Within rev-vdW-DF2 on r2SCAN+rVV10 geometries, the reaction Si-O + CH3OH → Si-OCH3 + H-O of one molecule with one Si-O bond in a-SiO₂ with OH:Si = 1:6 (Si₃₆O₇₅H₆ cell) (mean over 3 typical bonds) (remark: barely checked against measurements; the glass is a bond-switching model; probably about 0.2 eV too low, to judge by coupled cluster on molecules; at some sites it includes a lasting rearrangement of the glass; at some sites a higher saddle may lie on the way) is found to have a transition-state energy (relative to the free gas and the empty glass) of 1.58 eV.

an O vacancy with added H and OH near the interface of SiO2 on the polar faces of 4H-SiC (0.9 Å into the amorphous SiO2 from interface 1, the Si face, (0001), of 4H-SiC against SiO2) was studied in HSE06 (remark: one site in one model; a lower structure may be missing; not checked against measurements), where its passivation reaction energy (negative if exothermic) exchanging atoms with H2 molecules and O2 molecules (Fermi level at mid-gap of 4H-SiC) equals -4.18 eV and its passivation reaction energy (negative if exothermic) from H2O (Fermi level at mid-gap of 4H-SiC) equals -1.57 eV.

Si-doped monoclinic Hf₀.₇₅Zr₀.₂₅O₂ (P21/c) with 6.25% of cation sites substituted (stress-free, one quasi-random Hf23Zr7Si2O64 cell) was studied in PBEsol (remark: not checked against measurements), where its calculated band gap (counting any defect levels) equals 4.0 eV.

Within RPBE//rev-vdW-DF2, the reaction of adsorbed Mo(NH₃)I₂ to form adsorbed Mo(NH₂)(HI)I at the molybdenum/nitrogen-terminated (001) face of beta-phase Mo₂N (remark: the barrier may be far too high, as the path may not begin at the reactant's lowest pose; only an estimate, as no saddle converged) is found to have an activation barrier from the adsorbed reactant of 2.52 eV.

The reaction AsH2C(CH3)3(g) → AsHC(CH3)3* + H* (dissociative adsorption; AsHC(CH3)3 goes to the In atom and H to the Sb atom) at two bonded surface atoms (bare In and bare Sb) on clean (110) face of InSb (1.80 nm² cell) was studied in RPBE//r2SCAN+rVV10 (remark: not checked against measurements), where its adsorption energy before reaction (negative if bound) equals -0.04 eV and its reaction energy (from the separated reactants to the product) equals 0.24 eV.

Within r2SCAN, N/F anion-codoped Pca21 ZrO₂, N on 3.12% and F on 3.12% of the anion sublattice (stress-free, Zr32O60N2F2 cell, uniform polarization reversal with oxygen crossing the cation planes, through Pbcm) (remark: the same calculation in r2SCAN+rVV10 missed its lab check; real films switch at far lower fields) is found to have an intrinsic coercive field from the path's steepest slope (forward) of 14.9 MV/cm and an intrinsic coercive field from the path's steepest slope (backward) of 14.3 MV/cm.

The band of the antisymmetric Si-C stretch of CH3 bonded to Si (mixed with the rock of CH3 bonded to Si; motion of the slab's own bonds; 2 modes per cell) at the reacting site after the step O-H* + SiMe3Cl → O-SiMe3* + HCl on OH-terminated amorphous SiO₂ (4.1 OH nm⁻²) (1.5 nm² cell) was studied in r2SCAN+rVV10 (remark: one small patch, and a learned potential made the glass; the product may have lower forms; less sure, as it couples to atoms that were held), where its share of the named motion in the band equals 40 %.

The reaction Si-H* + Ni(acac)2 → Si-Ni(acac)* + Hacac (ligand exchange on a hydrogen-ended surface) on Si(100) (2×1) surface with two H per dimer, one on each dimer atom (1.18 nm² cell) was studied in HSE06-D3(BJ)//r2SCAN+rVV10 (remark: not checked against measurements), where its adsorption energy before reaction (negative if bound) equals -0.84 eV, its reaction energy (from the separated reactants to the separated products) equals 0.73 eV, its reaction energy (from the separated reactants to the adsorbed products, before desorption) equals -0.01 eV and its desorption energy of the gaseous product equals 0.74 eV.

the cyclo[CH(SiI₃)CHCHCHCH]* → cyclo[CH(SiI₂)CHCHCHCH]* + I* step on tetragonal MoSi₂(110) (Mo/Si termination) was studied in RPBE//rev-vdW-DF2 (remark: an earlier saddle may be higher), where its activation barrier from the adsorbed reactant equals 0.69 eV and its energy of the transition state relative to the gas-phase reactant equals -0.48 eV.

Within r2SCAN, GaAlAs₂ in the P-4m2 structure with 3.12% substitution of Ga by Zn (3.4×10²⁰ cm⁻³) (ordered alloy, periodic array of neutral dopants, at the undoped r2SCAN lattice) (remark: the same calculation in HSE06 missed its lab check) is found to have a change from spin-orbit coupling in the optical effective mass (undoped host with as many holes in rigid bands) of 23 %.

Within TASK, interstitial H near the interface of HfO2 on Ga-terminated GaAs(001) (0.7 Å into the amorphous HfO2 from interface 2, the lower cation-terminated (001) face of GaAs against HfO2, bonded to 1 O at charge +1, bonded to 1 O at charge -1) (remark: one site in one model; a metastable level in HSE06; the H stays a proton, with its electrons on the stack's own atoms; the same calculation in HSE06 missed its lab check) is found to have a transition level above valence band of GaAs (0/-1) of 0.93 eV.

Within LAK on r2SCAN geometries, an O atom (bonded to 4 In; 3.11 Å from the defect) at an O vacancy (charge +2; the missing O was bonded to 3 In; nearest metals In at 2.3 Å, In at 2.7 Å, In at 2.8 Å, Zn at 2.9 Å and Zn at 3.0 Å) in amorphous In-Zn-O with In:Zn = 2:1 (remark: such values missed their lab check; a learned potential made the glass; includes a lasting rearrangement of the glass) is found to have a quadrupole coupling C_Q of ¹⁷O of -2.48 MHz.